{"compound": "Al", "space_group": "P31m, #157", "system": "substitutional Pb (site 1 of 4), 1 out of 54", "method": "r2SCAN meta-GGA", "remark": "doubtful", "D(E) averaged from about 0.4 eV below to about 0.4 eV above EF [states/eV per atom]": 0.433}